{"formula": "tetragonal IrAl2", "sg": "P4/mmm", "case": "uniaxial strain ∥ [110]: +1%", "xc": "RPBE", "remark": "without LO-TO splitting", "maximum zone-center phonon frequency (no LO-TO splitting) [cm⁻¹]": 362}